DFT-HSE06 run on AuCaGeNaS4 in #5, -1.5% biaxial strain in the (010) plane finished: electron effective mass m* = 0.55 m₀
DFT-HSE06 run on CuMg2S4Sc in #121 finished: electron effective mass m* = 0.89 m₀
MN12-L run on Bi3Mg4Rb in #123 finished: electron effective mass m* = 0.40 m₀
mTASK run on MoO6Sc2 in #121 finished: electron effective mass m* = 3.19 m₀
DFT-r2SCAN run on Mg4Se5Sn in #166, +1.12% shear strain between [0001] and [11-20] (remark: doubtful) finished: electron effective mass m* = 0.29 m₀
DFT-HSE06 run on LuO4Sb in #88 finished: electron effective mass m* = 0.37 m₀
DFT-PBEsol run on CdF6Pt in #163 finished: electron effective mass m* = 1.60 m₀
DFT-PBEsol run on GaScB2N4 in I-4m2 finished: electron effective mass m* = 0.22 m₀
r²SCAN+rVV10 run on Na2LiMnH6 in P-3m1 finished: electron effective mass m* = 1.26 m₀
DFT-PBEsol run on Ba2HgO4Sr in #10 finished: electron effective mass m* = 0.37 m₀
MS1 run on LaRb2Te4Y in #10 (remark: doubtful) finished: electron effective mass m* = 0.57 m₀
DFT-PBEsol run on zinc-blende PbTe in F-43m finished: electron effective mass m* = 0.47 m₀ [measured: PbTe (cubic, Fm-3m): electron mass 0.22 m_e (298 K)]
HSE06+D3 run on Al4Ga4S4SeTe3 in #156, -4.5% uniaxial strain along [11-20], other dimensions held finished: electron effective mass m* = 0.49 m₀
vdW-DF2 run on C18H12N4 in #2, +1.5% biaxial strain in the (001) plane finished: electron effective mass m* = 1.80 m₀
vdW-DF3-opt2 run on Na3NbO8 in #121 finished: electron effective mass m* = 2.04 m₀
BLYP run on LaYO2Te in I4mm finished: electron effective mass m* = 5.46 m₀